Calculated properties

Slack's formula on r2SCAN+rVV10's elastic constants gives MgZn2Te3 in Imm2 a lattice thermal conductivity estimated with the Slack equation at 300 K of 2.3 W/mK.

Slack's formula on r2SCAN's elastic constants gives Ni2FeSbO6 in R3 a lattice thermal conductivity estimated with the Slack equation at 300 K of 10.8 W/mK.

Slack's formula on r2SCAN's elastic constants predicts that TaCuRb2Te4 in Fddd, No. 70 has a lattice thermal conductivity estimated with the Slack equation at 300 K of 0.174 W/mK.

Slack's formula on r2SCAN's elastic constants predicts that GaSiO3 in P-31m, No. 162 has a lattice thermal conductivity estimated with the Slack equation at 300 K of 12.1 W/mK.

Slack's formula on r2SCAN's elastic constants predicts that BeCd2O3 in Cmc21, No. 36 has a lattice thermal conductivity estimated with the Slack equation at 300 K of 2.13 W/mK.

Slack's formula on r2SCAN's elastic constants gives K3YB2O6 in Pnnm, No. 58 a lattice thermal conductivity estimated with the Slack equation at 300 K of 0.293 W/mK.

Slack's formula on r2SCAN+U's elastic constants gives V2PdO6 in P-1, No. 2 a lattice thermal conductivity estimated with the Slack equation at 300 K of 5.9 W/mK.

Slack's formula on r2SCAN+rVV10's elastic constants gives In3AgAs2S2 in P-4m2, No. 115 a lattice thermal conductivity estimated with the Slack equation at 300 K of 1.3 W/mK.

Slack's formula on rev-vdW-DF2's elastic constants predicts that LiBeAs in P4/nmm has a lattice thermal conductivity estimated with the Slack equation at 300 K of 8.61 W/mK.

Slack's formula on r2SCAN's elastic constants gives Cd2Ge2AsP3 in C2, No. 5 a lattice thermal conductivity estimated with the Slack equation at 300 K of 5.97 W/mK.

Slack's formula on r2SCAN's elastic constants gives CdHg2MgS4 in I-42m, No. 121 a lattice thermal conductivity estimated with the Slack equation at 300 K of 0.8 W/mK.

Slack's formula on r2SCAN's elastic constants gives AlHg2CuTe4 in Pmn21, No. 31 a lattice thermal conductivity estimated with the Slack equation at 300 K of 0.9 W/mK.

Slack's formula on r2SCAN's elastic constants gives CaO a lattice thermal conductivity estimated with the Slack equation at 300 K of 78.4 W/mK. As measured, it has a thermal conductivity of 14 W/(m K) (ceramic, pore-free).

Slack's formula on r2SCAN's elastic constants predicts that ThTe2O6 in P21/c, No. 14 has a lattice thermal conductivity estimated with the Slack equation at 300 K of 1.14 W/mK.